Computed values

Task: estimate the RPBE//rev-vdW-DF2 result for the reaction Ru(cymene)(tmm)* → Ru(cyclo[C(C(CH3)2)CHCHC(CH3)CHCH])(tmm)* + H* on Ru(0001) precovered with 10.1 H per nm² (1.59 nm² cell, cymene: p-cymene, tmm: trimethylenemethane) (remark: the search may have missed a lower arrangement of the layer; the reactant is unbound in this method, so this means little).
Answer: intrinsic activation energy of the surface step, from the adsorbed reactant 0.40 eV

Task: estimate the rev-vdW-DF2 result for the formation of cyclo[C(CH₂CH₂)CHCHCHCH]* and H* from adsorbed C5H4Et on Ir(100) (remark: this method missed its lab check).
Answer: intrinsic activation energy of the surface step, from the adsorbed reactant 0.44 eV